DFT results

O2* → 2 O* on the Si-terminated (110) surface of Mo3Si was studied in r²SCAN+rVV10//rev-vdW-DF2 (remark: not checked against measurements), where its reaction energy with each species adsorbed separately equals -3.83 eV. Within rev-vdW-DF2, CH3C(O)2CHC(C)O* → CH3C(O)2CC(C)O* + H* on Mo(110) (remark: not checked against measurements) is found to have a reaction energy with each species adsorbed separately of 0.26 eV.